Computed values

[r2SCAN+rVV10] monoclinic Cd3K2Cl8 (space group C2/m, monoclinic): volume = 28.4 Å³/atom
[r²SCAN] BaNi2Si2 (space group P4/nmm): field gradient Vzz (Ba) = -7.55 ×10²¹ V/m², field gradient's asymmetry (Ba) = 0.00, quadrupole coupling size (Ba) = 43.1 MHz, highest NQR line (Ba) = 21.6 MHz
[r2SCAN+rVV10] monoclinic C14H12Ag2N2O4 (space group C2/c, monoclinic): energy of formation = -0.22 eV/atom
[r2SCAN+U+rVV10] monoclinic Fe2TlLiCl8 (space group C2/m, monoclinic): energy above hull = 29 meV/atom, density = 3.16 g/cm³, formation energy with spin-orbit coupling = -1.209 eV/atom